Task: estimate the GGA-PBEsol result for orthorhombic In₃AlGa₄Mn₄ (space group Imm2) (remark: not the ground state).
Answer: bulk modulus 89 GPa

Task: estimate the r2SCAN+D3(BJ) result for a sheet of trigonal CdAt₂ (space group P3̄m1) (1 layer).
Answer: formation energy -0.71 eV per atom